Calculations on RuCo8Ni intermetallic (P3m1) with PBEsol yield a density of states within about 0.2 eV of the Fermi energy of 0.968 states/eV per atom, a spin polarisation in the vicinity of the Fermi level of -45.95 % and a highest spin moment of any atom of 1.661 μ_B.
Calculations on TiTaSi2 (P-6m2) (-3.6% biaxial strain in the (010) plane) with PBE yield a density of states within about 0.2 eV of the Fermi energy of 0.576 states/eV per atom and a Fermi velocity averaged over the Fermi surface of 5.077 10⁵ m/s.
With GFN1-xTB (tight binding), we obtain for PbGe9 (Cm) a density of states within about 0.2 eV of the Fermi energy of 0.043 states/eV per atom.
With LDA, we obtain for TiPbCSn (P3m1) (P = 2 GPa) a density of states within about 0.2 eV of the Fermi energy of 0.737 states/eV per atom, a spin polarisation in the vicinity of the Fermi level of 10.35 % and a highest spin moment of any atom of 0.649 μ_B.
With PBE, we obtain for bcc Nb a density of states within about 0.2 eV of the Fermi energy of 1.555 states/eV per atom and a Fermi velocity averaged over the Fermi surface of 5.493 10⁵ m/s.
With PBEsol, we obtain for MnP-type PtSi ((001) biaxial strain, ε∥ = -3.6%, ε⊥ = 0) a density of states within about 0.2 eV of the Fermi energy of 0.235 states/eV per atom, a strain energy of 58.55 meV/atom and an average in-plane stress (σxx + σyy)/2 (tensile > 0) of -19.06 GPa.
Calculations on Ru3Pt intermetallic (Pm-3m) with PBE yield a density of states within about 0.2 eV of the Fermi energy of 1.074 states/eV per atom, a Fermi velocity averaged over the Fermi surface of 5.762 10⁵ m/s, a Voigt–Reuss–Hill shear modulus of 183.2 GPa, an isotropic Young's modulus in the Voigt–Reuss–Hill (VRH) scheme of 456.9 GPa, a C11 of 482.0 GPa and a C12 of 210.9 GPa.
With PBE, we obtain for Fe (Fm-3m) ((001) in-plane biaxial strain of +1.6%) (remark: doubtful) a density of states within about 0.2 eV of the Fermi energy of 1.775 states/eV per atom, a Fermi velocity averaged over the Fermi surface of 3.458 10⁵ m/s, a strain energy of 7.196 meV/atom and an average in-plane stress (σxx + σyy)/2 (tensile > 0) of 6.615 GPa.
Calculations on CsCl-type CoSi (Pm-3m) (on the lattice of CoAl) with MS2 yield a density of states within about 0.2 eV of the Fermi energy of 0.150 states/eV per atom, a Fermi velocity averaged over the Fermi surface of 8.728 10⁵ m/s, a spin polarisation in the vicinity of the Fermi level of 43.61 % and a highest spin moment of any atom of 0.941 μ_B.
With LDA, we obtain for fluorite-type GeO2 (P = 6 GPa) a density of states within about 0.2 eV of the Fermi energy of 0.010 states/eV per atom.
Calculations on NbReS2Te2 (P-6m2) with rSCAN yield a density of states within about 0.2 eV of the Fermi energy of 0.978 states/eV per atom.
With LDA, we obtain for the chromium nitride CrN (P-6m2) (shear strain of +2.25% between the [1-100] and [11-20] directions) a density of states within about 0.2 eV of the Fermi energy of 0.636 states/eV per atom, a Fermi velocity averaged over the Fermi surface of 3.605 10⁵ m/s, a strain energy of 3.497 meV/atom and a shear stress of 6.494 GPa.